Crystal, Space group, Case, Theory, Remark, Result
CuTiPSe₅, P-1, "titanium-on-copper antisite defect, site 2i at 0.04 0.35 0.37", r²SCAN+rVV10 with HSE06 band edges, further charges may be stable, number of singly occupied orbitals in the +2 charge state 1; number of singly occupied orbitals in the +1 charge state 2
antipolar orthorhombic hafnium dioxide, -, "fluorine substitutional on oxygen, site 8c at 0.13 0.71 0.37", r²SCAN with HSE06 band edges, -, number of singly occupied orbitals in the +1 charge state 0.00; number of singly occupied orbitals in the 0 charge state 1; number of singly occupied orbitals in the -1 charge state 0.00
Ca3AlP3, Pnma, "P vacancy, site 4c at 0.24 0.25 0.63", r²SCAN with HSE06 band edges, further charges may be stable, number of singly occupied orbitals in the +3 charge state 0.00; number of singly occupied orbitals in the +2 charge state 1; number of singly occupied orbitals in the +1 charge state 0.00
Ba₄TiSb₄, P4₂/nmc, oxygen substitutional on antimony, r²SCAN+rVV10 with HSE06 band edges, -, number of singly occupied orbitals in the +1 charge state 0.00; number of singly occupied orbitals in the 0 charge state 1
wurtzite beryllium selenide, -, gallium substitutional on beryllium, r²SCAN with HSE06 band edges, -, number of singly occupied orbitals in the +1 charge state 0.00; number of singly occupied orbitals in the 0 charge state 1; number of singly occupied orbitals in the -1 charge state 0.00
Ba₂ZnF₆, I4/mmm, barium vacancy defect, r²SCAN with HSE06 band edges, further charges may be stable, number of singly occupied orbitals in the -1 charge state 1; number of singly occupied orbitals in the -2 charge state 0.00
SrMgP₃O₂N₅, P2₁/c, aluminum substitutional on magnesium, r²SCAN with HSE06 band edges, further charges may be stable, number of singly occupied orbitals in the +1 charge state 0.00; number of singly occupied orbitals in the 0 charge state 1
AgVO3·H2O, Pnma, "F on O's site, site 4c at 0.45 0.25 0.84", r²SCAN+rVV10 with HSE06 band edges, further charges may be stable, number of singly occupied orbitals in the +1 charge state 0.00; number of singly occupied orbitals in the 0 charge state 1
orpiment (diarsenic trisulfide), P2₁/c, "germanium substitutional on arsenic, site 4e at 0.38 0.18 0.01", r²SCAN+rVV10 with HSE06 band edges, -, number of singly occupied orbitals in the +1 charge state 0.00; number of singly occupied orbitals in the 0 charge state 1; number of singly occupied orbitals in the -1 charge state 0.00
low-pressure magnesium boronitride, -, "carbon substitutional on nitrogen, site 4e at 0 0 0.08", r²SCAN with HSE06 band edges, further charges may be stable, number of singly occupied orbitals in the 0 charge state 1; number of singly occupied orbitals in the -1 charge state 0.00
In₂SnO₅, Cmcm, "nitrogen substitutional on oxygen, site 4c at 0 0.75 0.25", r²SCAN with HSE06 band edges, -, number of singly occupied orbitals in the +1 charge state 2; number of singly occupied orbitals in the 0 charge state 1; number of singly occupied orbitals in the -1 charge state 0.00
GaPSeS₃, P1, "sulfur vacancy defect, site 1a at 0.36 0.86 0.26", r²SCAN with HSE06 band edges, further charges may be stable, number of singly occupied orbitals in the +2 charge state 0.00; number of singly occupied orbitals in the 0 charge state 0.00; number of singly occupied orbitals in the -1 charge state 1; number of singly occupied orbitals in the -2 charge state 0.00
aurous chloride, I4₁/amd, selenium substitutional on chlorine, r²SCAN+rVV10 with HSE06 band edges, -, number of singly occupied orbitals in the 0 charge state 1; number of singly occupied orbitals in the -1 charge state 0.00
BaYCuTe₃, Cmcm, iron substitutional on copper, r²SCAN+rVV10 with HSE06 band edges, -, number of singly occupied orbitals in the +1 charge state 4; number of singly occupied orbitals in the 0 charge state 3
Zn2SnSiN4, Pmn21, Zn vacancy, r²SCAN with HSE06 band edges, -, number of singly occupied orbitals in the -1 charge state 1; number of singly occupied orbitals in the -2 charge state 0.00
ZrW2O8, P213, "O vacancy, site 4a at 0.48 0.48 0.48", r²SCAN with HSE06 band edges, further charges may be stable, number of singly occupied orbitals in the +2 charge state 0.00; number of singly occupied orbitals in the +1 charge state 1; number of singly occupied orbitals in the 0 charge state 2
t-zirconium oxide, -, carbon substitutional on oxygen, r²SCAN with HSE06 band edges, -, number of singly occupied orbitals in the +4 charge state 0.00; number of singly occupied orbitals in the +2 charge state 0.00; number of singly occupied orbitals in the +1 charge state 1; number of singly occupied orbitals in the 0 charge state 0.00; number of singly occupied orbitals in the -2 charge state 0.00
rhodium(III) fluoride, R-3c, iron substitutional on rhodium, r²SCAN with HSE06 band edges, -, number of singly occupied orbitals in the 0 charge state 5
Li₄UO₅, I4/m, magnesium substitutional on lithium, r²SCAN with HSE06 band edges, -, number of singly occupied orbitals in the +1 charge state 0.00; number of singly occupied orbitals in the 0 charge state 1
Y₂MoO₃(SeO₃)₃, P-1, "molybdenum-on-yttrium antisite defect, site 2i at 0.2 0.18 0.17", r²SCAN with HSE06 band edges, -, number of singly occupied orbitals in the +3 charge state 0.00; number of singly occupied orbitals in the +2 charge state 1; number of singly occupied orbitals in the +1 charge state 2; number of singly occupied orbitals in the 0 charge state 1; number of singly occupied orbitals in the -1 charge state 0.00; number of singly occupied orbitals in the -2 charge state 1
ZnSe2O5, Pbcn, "C on O's site, site 4c at 0 0.43 0.25", r²SCAN with HSE06 band edges, further charges may be stable, number of singly occupied orbitals in the +4 charge state 0.00; number of singly occupied orbitals in the +3 charge state 1; number of singly occupied orbitals in the +2 charge state 0.00; number of singly occupied orbitals in the +1 charge state 1; number of singly occupied orbitals in the 0 charge state 0.00; number of singly occupied orbitals in the -2 charge state 0.00
ordered Hf₀.₇₅Zr₀.₂₅O₂, P1, zirconium vacancy defect, r²SCAN with HSE06 band edges, -, number of singly occupied orbitals in the -4 charge state 0.00
wurtz-stannite Li₂CdSnS₄, -, indium substitutional on cadmium, r²SCAN with HSE06 band edges, further charges may be stable, number of singly occupied orbitals in the +1 charge state 0.00; number of singly occupied orbitals in the 0 charge state 1
1T-stannic sulfide, -, chlorine substitutional on sulfur, r²SCAN+rVV10 with HSE06 band edges, further charges may be stable, number of singly occupied orbitals in the +1 charge state 0.00; number of singly occupied orbitals in the 0 charge state 1